First-principles data

We ran LDA on r2SCAN+rVV10 geometries on an unsupported (001) slab of rutile TiO2 (space group P42/mnm) containing 10 cation layers (cell: 2×2, cell area: 84 Å², NH3 uptake: 2 per face per cell) (remark: not checked against measurements; these methods wrongly put other TiO2 phases below rutile) and found that its energy with respect to bulk rutile (P42/mnm) and gas-phase NH3 at 0 K is 265.5 meV per cation.